Computed values

Task: estimate the r2SCAN molecular dynamics result for one impact of a neutral 50 eV Ar atom on bare monoclinic HfO2(-111) (incident at 75° from the normal, on a line that passes 1.67 Å from Hf 0.9 Å below the top and 1.94 Å from O 0.4 Å below the top, slab at 0 K, depths below the host's highest atom, negative above it) (remark: one trajectory, not a mean).
Answer: instantaneous separation r between the projectile and its nearest neighbour at 133.2 fs 4.31 Å

Task: estimate the r2SCAN molecular dynamics result for one impact of a neutral 25 eV H atom on clean W(110) (normal incidence, impact parameters 0.87 Å to top-layer W and 0.84 Å to W at depth 2.1 Å, slab at 0 K, depth measured from the topmost host atom, positive inward) (remark: one trajectory, not a mean; leaves out the loss to the electrons, which may be larger).
Answer: instantaneous separation r between the projectile and its nearest neighbour at 5.6 fs 1.61 Å, instantaneous separation r between the projectile and its nearest neighbour at 6.5 fs 1.58 Å, instantaneous separation r between the projectile and its nearest neighbour at 18.3 fs 1.34 Å, instantaneous separation r between the projectile and its nearest neighbour at 31.6 fs 1.25 Å, instantaneous separation r between the projectile and its nearest neighbour at 37.7 fs 0.86 Å and instantaneous separation r between the projectile and its nearest neighbour at 43.8 fs 1.32 Å